First-principles data

According to r2SCAN meta-GGA, the (110) surface of tetragonal BaTl<sub>2</sub>O (P4/nmm) has a surface energy of 0.35 J/m². According to optB86b-vdW, tetragonal AuPbBi (P4/nmm) has a formation energy of 0.00 eV per atom. According to a fit to the RPA's screening (on r2SCAN's bands), HgAsP (R3m) has an inverse range of the screening of 1.21 Å⁻¹. At the r2SCAN+U level, monoclinic Li<sub>5</sub>Cu<sub>3</sub>Ti<sub>4</sub>O<sub>12</sub> (C2/m) shows an electronic permittivity of 5.25, a lowest optical vibration at Γ of 68 cm⁻¹, a highest vibration at Γ, with the longitudinal shift of 784 cm⁻¹, a lowest polar vibration of 74 cm⁻¹ and a static birefringence of 2.18. At the r2SCAN+rVV10 level, the (101) surface of monoclinic LiIn<sub>3</sub>GaP<sub>3</sub>TeS (C2) shows a surface energy of 0.73 J/m². According to GGA-PBEsol, the (010) surface of orthorhombic NbTeSe (Imm2) has a surface energy of 0.03 J/m². According to r2SCAN meta-GGA, tetragonal MgTi<sub>3</sub>O (P4/mmm) has a volume of 14.7 Å³ per atom. According to r2SCAN, at 300 K with vibrations, orthorhombic LiMn<sub>2</sub>Te<sub>3</sub> (Imm2) has a volume at 300 K with vibrations by r2SCAN of 31.29 Å³ per atom. At the r2SCAN meta-GGA level, MnFeNi2B4 (Imm2) shows a calculated band gap of 0.00 eV. At the r2SCAN meta-GGA level, hexagonal Cs<sub>3</sub>Pt<sub>3</sub>In<sub>5</sub> (P-6m2) shows a width of the clear window above the lowest plasmon of 0.00 eV, a width of the hyperbolic range of photon energy of 0.11 eV, a chroma C* of 1, a lightness L* of 71, a redness a* of 0.00 and a yellowness b* of 1. According to r2SCAN meta-GGA, cubic La<sub>2</sub>Tm<sub>6</sub>CP<sub>6</sub> (Fm-3m) has a formation energy of -1.45 eV per atom. According to Boltzmann equation in r2SCAN, with Mg's mass set to 65.4, cubic MgSc<sub>2</sub>O<sub>4</sub> (Fd-3m) (temperature: 300, mass of: Mg, mass: 65.4) has a share of the lattice thermal conductivity that is tunnelling between modes at 300 K by the Boltzmann equation in r2SCAN, with one element's mass changed of 2.88 %, a share of the heat-carrying phonons' scattering that is by four-phonon collisions at 300 K by the Boltzmann equation in r2SCAN, with one element's mass changed of 3.4 %, a free path beyond which half of the heat is carried at 300 K by the Boltzmann equation in r2SCAN, with one element's mass changed of 120.3 nm, a lattice thermal conductivity along a at 300 K by the Boltzmann equation in r2SCAN, with one element's mass changed of 22.00 W/(m K), a lattice thermal conductivity along b at 300 K by the Boltzmann equation in r2SCAN, with one element's mass changed of 22.00 W/(m K) and a lattice thermal conductivity along c at 300 K by the Boltzmann equation in r2SCAN, with one element's mass changed of 22.00 W/(m K).